Simulation summary

one adsorbed O atom on an Rh(111) substrate was studied in DFT (PBEsol), where its shortest distance to an Rh atom at the most stable adsorption site equals 1.98 Å, its height above the topmost atom of the clean surface at the most stable adsorption site equals 1.30 Å, its Bader charge at the most stable site equals -0.73 e, its unsigned Hirshfeld spin moment of the adatom in its ground-state adsorption site equals 0.00 μB and its E$_{hcp}$ − E$_{fcc}$ equals 0.096 eV.